GeSi2O6 (C222) (-1.5% (001) biaxial strain) was studied in PET-OMat-S+D3(BJ) (machine-learned potential), where its volume per atom equals 14.5 Å³/atom.
Within PBE, Ga2AlSb3 (Imm2) is found to have a lowest zone-center optical phonon frequency (negative if imaginary) of 57.66 cm⁻¹.